{"formula": "Cu2Zn0.5Fe0.5SiS4", "sg": "Pmn21, orthorhombic", "case": "random solid solution", "xc": "r²SCAN", "ΔE_mix [meV/atom]": -0.1, "interaction parameter Ω [eV per shared site]": -0.004, "mass per unit volume [g/cm3]": 3.99, "relative volume deviation from Vegard's law [%]": 0.0}